Simulation summary

DFT (r2SCAN) predicts that HfZrTi6N8 in Fmmm, #69 ([100]–[010] shear strain: +4.5%) has a mean nearest-neighbour distance of 2.126 Å, a shortest Zr–neighbor distance in the first coordination shell of 2.189 Å and a maximum first-shell Zr–neighbour separation r_max of 2.219 Å.